{"compound": "indium aluminum nitride (In4Al3N7)", "space_group": "I-4m2, #119", "method": "LDA", "remark": "doubtful: it includes the strain energy of another functional's geometry", "energy of formation [eV per atom]": -0.78}
{"compound": "rubidium strontium tin selenide (Rb2SrSn2Se4)", "space_group": "C2/m, #12", "method": "rev-vdW-DF2", "remark": "doubtful: it includes the strain energy of another functional's geometry", "energy of formation [eV per atom]": -1.09}
{"compound": "SnGeTe3", "space_group": "P-31m, #162", "method": "rev-vdW-DF2", "energy of formation [eV per atom]": -0.13}
{"compound": "magnesium gold fluoride (MgAu2F8)", "space_group": "C2/m, #12", "method": "r²SCAN+rVV10", "energy of formation [eV per atom]": -1.91}
{"compound": "Ge5Sb3", "space_group": "Pm-3m, #221", "method": "HSE06", "energy of formation [eV per atom]": 0.29}
{"compound": "intermetallic Ca5Mg", "space_group": "P4/mmm, #123", "method": "rMS-RPBEl", "remark": "doubtful: it includes the strain energy of another functional's geometry", "energy of formation [eV per atom]": -0.01}
{"compound": "intermetallic ZrTaW4", "space_group": "P6_3mc, #186", "method": "r2SCAN", "energy of formation [eV per atom]": -0.02}
{"compound": "Sc4Y4As4BiSb3", "space_group": "R3m, #160", "method": "r²SCAN+SOC", "remark": "doubtful: it includes the strain energy of another functional's geometry", "energy of formation [eV per atom]": -1.43}
{"compound": "Ca3Hf2TiIr3Ga3", "space_group": "Imm2, #44", "method": "r2SCAN", "energy of formation [eV per atom]": -0.51}
{"compound": "beta-OsP4", "space_group": "P-1", "method": "HSE06", "remark": "doubtful: it includes the strain energy of another functional's geometry", "energy of formation [eV per atom]": -0.52}
{"compound": "Na2PdH6", "space_group": "Fm-3m", "method": "PET-OMat-S (machine-learned potential)", "energy of formation [eV per atom]": -0.22}
{"compound": "intermetallic PtNi5", "space_group": "P4/mmm, #123", "method": "LDA", "remark": "doubtful: it includes the strain energy of another functional's geometry", "energy of formation [eV per atom]": 0.04}
{"compound": "intermetallic LaRh3In4", "space_group": "Im-3m, #229", "method": "PBEsol", "energy of formation [eV per atom]": 0.06}
{"compound": "intermetallic Au4Ag3CdIn", "space_group": "Cm, #8", "method": "PBEsol", "energy of formation [eV per atom]": -0.13}
{"compound": "cadmium mercury telluride (CdHgTe2)", "space_group": "P3m1, #156", "method": "HSE06", "energy of formation [eV per atom]": -0.43}
{"compound": "Ba4Na4Se3SF4", "space_group": "I4mm, #107", "method": "r2SCAN", "energy of formation [eV per atom]": -2.65}
{"compound": "Mo2ReSe6", "space_group": "Cm", "method": "HSE06+D3(BJ)", "remark": "doubtful: it includes the strain energy of another functional's geometry", "energy of formation [eV per atom]": -0.53}
{"compound": "potassium thallium chloride (KTlCl4)", "space_group": "I4_1/a, #88", "method": "PET-OMAD-S (machine-learned potential)", "energy of formation [eV per atom]": -1.17}
{"compound": "MgYAg6", "space_group": "C2/m", "method": "r²SCAN+SOC", "remark": "doubtful: it includes the strain energy of another functional's geometry", "energy of formation [eV per atom]": -0.17}
{"compound": "intermetallic TiNiAl6", "space_group": "C2, #5", "method": "PBEsol", "energy of formation [eV per atom]": -0.30}
{"compound": "Y2VAsO8", "space_group": "I-4", "method": "AM05", "remark": "doubtful: it includes the strain energy of another functional's geometry", "energy of formation [eV per atom]": -2.67}
{"compound": "intermetallic TaW3", "space_group": "Immm, #71", "method": "LDA", "remark": "doubtful: it includes the strain energy of another functional's geometry", "energy of formation [eV per atom]": -0.09}
{"compound": "SrAuCuGe2", "space_group": "I-4m2", "method": "LDA", "remark": "doubtful: it includes the strain energy of another functional's geometry", "energy of formation [eV per atom]": -0.46}
{"compound": "rubidium lanthanum chloride (Rb3LaCl6)", "space_group": "C2/m, #12", "method": "r2SCAN", "energy of formation [eV per atom]": -2.45}
{"compound": "intermetallic Mg2Ag3PdZn2", "space_group": "Fmmm, #69", "method": "SG4", "energy of formation [eV per atom]": -0.26}
{"compound": "PdV2S2Se4", "space_group": "C2/m, #12", "method": "HSE06", "remark": "doubtful: it includes the strain energy of another functional's geometry", "energy of formation [eV per atom]": -0.67}
{"compound": "Pd5AuCu4", "space_group": "Amm2", "method": "SevenNet-0 (machine-learned potential)", "energy of formation [eV per atom]": -0.10}
{"compound": "Hf3Zn3N", "space_group": "Fd-3m", "method": "optB88-vdW", "remark": "doubtful: it includes the strain energy of another functional's geometry", "energy of formation [eV per atom]": -0.80}
{"compound": "intermetallic Ru3Co2Al5", "space_group": "P2/m, #10", "method": "WC", "remark": "doubtful: it includes the strain energy of another functional's geometry", "energy of formation [eV per atom]": -0.62}
{"compound": "intermetallic Co4Ga3Al", "space_group": "P4/mmm, #123", "method": "PBEsol", "energy of formation [eV per atom]": -0.41}
{"compound": "La2PdAgGe2", "space_group": "P-6m2", "method": "r2SCAN", "energy of formation [eV per atom]": -0.86}
{"compound": "manganese ruthenium arsenide (MnRu2As)", "space_group": "Fm-3m, #225", "method": "HSE06", "remark": "doubtful: it includes the strain energy of another functional's geometry", "energy of formation [eV per atom]": -0.33}